DFT results

Formula; Space group; System; Theory; Remark; Substitution energy [eV]
AlGa₂InO₆; R3; tin substitutional on indium (Sn_{In}), 1 out of 4; DFT (PBE); doubtful: it includes the strain energy of another functional's geometry; 1.27
rock-salt TiN; Fm-3m; Nb substituting for Ti, 1 in 16; PW91; doubtful: it includes the strain energy of another functional's geometry; 1.59
15R-ZnS; R3m; selenium substitutional on sulfur (Se_{S}) (site 4 of 5), 1 out of 20; MACE-MPA-0 (machine-learned potential); -; 0.27
AlFe₂Mn; I4/mmm; chromium substitutional on manganese (Cr_{Mn}), 1 out of 8; SevenNet-l3i5 (machine-learned potential); -; -0.16
GeP; -; tellurium substitutional on phosphorus (Te_{P}) (site 1 of 3) in a sheet, 1 out of 18; PBE+D3; doubtful: it includes the strain energy of another functional's geometry; 0.90
Zn₃Mg₂O₅; Cm; aluminum substitutional on zinc (Al_{Zn}) (site 3 of 3), 1 out of 9; DFT (PBEsol); doubtful: it relaxed to a cell whose proportions differ from the given one's by over 8%; -2.60
GeSi₃; P3m1; magnesium substitutional on silicon (Mg_{Si}) (next to 1 Ge and 3 Si), 1 out of 27; DFT (r2SCAN); doubtful; 1.86
MoTaS₂Se₂; P6̄m2; tungsten substitutional on molybdenum (W_{Mo}), 1 out of 4; PBE+D3(BJ); -; 0.16
CdGePAs; R3m; S substituting for As, 1 in 7; PET-OMat-S (machine-learned potential); -; -1.24
AlCoNbTa; F4̄3m; manganese substitutional on niobium (Mn_{Nb}), 1 out of 8; LAK; doubtful: it includes the strain energy of another functional's geometry; -0.55
Si₄Ge₃Sn; P3m1; bismuth substitutional on tin (Bi_{Sn}), 1 out of 4; DFT (PBEsol); -; 0.85
LiC; Immm; B substituting for C, 1 in 16; MACE-MPA-0+D3(BJ) (machine-learned potential); -; 1.98